DFT results

According to DFT (PBEsol), Zn₄SSe₂Te (space group P3m1, trigonal) has a ρ_calc of 5.242 g/cc, a ⟨dNN⟩ of 2.430 Å, a cell length a of 4.010 Å, a unit cell dimension c of 26.35 Å and a ⟨dNN⟩ (Zn site, 4-fold coordination) of 2.463 Å.